Simulation summary

| crystal | space group | theory | result |
|---|---|---|---|
| tetragonal LiRbSe | P4/nmm | r2SCAN+rVV10 | cell volume per atom 26 A^3/atom |
| monoclinic CuMg2NiO4 | P2/m | r2SCAN+U | net magnetization 0.0 Bohr magnetons per atom |
| Ca3PbSe4 | P4/mmm | hybrid DFT (HSE06) | computed minimum vertical gap between the valence and conduction bands 1.50 eV |
| hexagonal AuPmSb | P63/mmc | DFT (r2SCAN) | formation energy -1.1 eV atom⁻¹ |